Calculated properties

KYTiO4 (potassium yttrium titanium oxide) (space group Pbcm)
functional: r2SCAN meta-GGA
effective hole mass along the crystallographic c axis: 1.3 m_e
mh* along b: 4.2 m_e